First-principles data

Calculations on a full inhibitor layer of (3-aminopropyl)triethoxysilane (bound by APTES + OH* → SiC9H22NO3* + H2O) on amorphous Al2O3 film surface with an areal OH density of 7.2/nm² (2.7 molecules per nm² in a 1.11 nm² surface cell) with HSE06-D3(BJ)//r²SCAN+rVV10 (remark: r2SCAN+rVV10 missed its lab check on layers' densities and losses; another form of the layer is likelier; one patch of a glass that a learned potential made; some protons have moved; the full layer is unfavourable at 200 °C and 100 Pa; the slab has a lower form) yield an average reaction energy per molecule of -0.58 eV and a reaction energy of putting back the most weakly held molecule of -0.24 eV.